Computed values

In2GeSTe2 [I4mm], (110) surface, 5.9 Å film by GGA-PBEsol (remark: doubtful) => DOS within ~0.2 eV of EF 0.412 states/eV per atom
Ba₂CaTaO₆ [#12], (0 1 0) surface, 5.9 Å film by HISS => DOS within ~0.2 eV of EF 0.620 states/eV per atom
MgYPd4Sn2 [R-3m], (10-10) surface, 4.0 Å film by optPBE-vdW => DOS within ~0.2 eV of EF 0.606 states/eV per atom
Y₂PtAl [#123], (1 1 0) surface, 5.0 Å film by HSE => DOS within ~0.2 eV of EF 0.944 states/eV per atom
ScNbGe [#129] by HSE => DOS within ~0.2 eV of EF 0.794 states/eV per atom
TiTaMoRh [#216], (1 1 0) surface, 4.4 Å film by HSEsol+SOC => DOS within ~0.2 eV of EF 0.496 states/eV per atom
Au₂Sn₃ [#167], (101̄1) surface, 8.8 Å film by r2SCAN+SOC => DOS within ~0.2 eV of EF 0.389 states/eV per atom
LaTaGe [#129], (1 0 0) surface, 8.1 Å film by HSE => DOS within ~0.2 eV of EF 0.512 states/eV per atom